| compound | space group | case | method | ¹¹⁵In nuclear quadrupole coupling constant [MHz] | spin density integrated over the atom's Voronoi cell [electrons] |
|---|---|---|---|---|---|
| InGaZnO₄ | P2/m, monoclinic | vacancy-Sn pair (V_Ga–Sn_In), Ga and Zn ordered in rows, charge -1, spin 1/2, on the In site with 6 O at a mean 2.19 Å, about C1 symmetry, nucleus: In with 6 O at 2.13 to 2.31 Å, 4.82 Å from the atom with the most spin | r²SCAN on HSE06 geometries | 208 | 0.000 |